When ordered Ge2.5Si0.5N4 in I-4 (+2.4% equibiaxial strain in (001)) is calculated with DFT (LDA) (remark: doubtful), the hole effective mass (harmonic mean over directions) is 1.496 m₀.